Calculated properties

crystal, space group, method, remark, net magnetic moment [μB per atom]
RbZnTiOF5, Imma, HSE06 hybrid DFT, -, 0.0
ScCoSn, Pnma, r2SCAN meta-GGA, -, 0.0
Sr3Hf2O7, Ccce, r2SCAN meta-GGA, -, 0.0
LaAu3Si2, C2/m, r2SCAN meta-GGA, -, 0.0
Ni3InSn2, P6/mmm, DFT (PBEsol), -, 0.0
Li2MgGeTe4, I-4, r2SCAN+rVV10, -, 0.0
ZnAs, Pbca, HSEsol, -, 0.0
NaSn3Se4, Cmmm, r2SCAN+rVV10, -, 0.0
YCoGa3Ge, Cmcm, r2SCAN meta-GGA, -, 0.0
ordered TlSe0.5S0.5, Fmmm, HSE06+D3, -, 0.0
Sc4Sb3Se, Cmmm, r2SCAN meta-GGA, -, 0.0
MgCr2V2Se8, Imm2, r2SCAN meta-GGA, -, 0.6
In2Te5, C2/c, HSE06+D3, -, 0.0
Nd3PS2, Immm, r2SCAN meta-GGA, 4f moments left out, 0.0
In4Sb3P, P-43m, r2SCAN+rVV10, -, 0.0
Hg7In, Fm-3m, r2SCAN meta-GGA, -, 0.0
Cr4GeSe8, F-43m, r2SCAN meta-GGA, the magnetic order is undecided, 0.9
Rb2NaMnF6, I4/mmm, r2SCAN meta-GGA, the magnetic order is undecided, 0.4
Zr6CuO, P-1, r2SCAN meta-GGA, -, 0.0
TlBr2, Pnna, HSE06+D3, -, 0.0
MgVO3, Cmcm, r2SCAN+U, the magnetic order is undecided, 0.0
Cs2LiAlCl6, P-3m1, r2SCAN+rVV10, -, 0.0
Cs2Mg3SnP4, Ibam, r2SCAN meta-GGA, -, 0.0
Ca2ZnGa3, Cm, r2SCAN meta-GGA, -, 0.0
ordered In0.5GaAl0.5O3, Pna21, HSEsol, -, 0.0
CeHf3O8, P-1, HSE06 hybrid DFT, -, 0.0
TiNb3C4, R-3m, r2SCAN meta-GGA, -, 0.0
La3SiN4F, Pnma, r2SCAN meta-GGA, -, 0.0
Cd2Sn2As3P, C2, HSEsol, -, 0.0
Ce2CO, I41/amd, r2SCAN meta-GGA, -, 0.3
SbSe2, C2/m, r2SCAN meta-GGA, -, 0.0
PoO2, Fm-3m, PBE0, -, 0.0